{"compound": "Ge3 Pt4", "space_group": "No. 12", "method": "DFT-PBE", "mean distance between the Pt site and its first-shell neighbors [Å]": 2.880}
{"compound": "Ge2 Pd1 Pt3 Si2", "space_group": "No. 6", "method": "DFT-PBE", "mean distance between the Pt site and its first-shell neighbors [Å]": 2.708}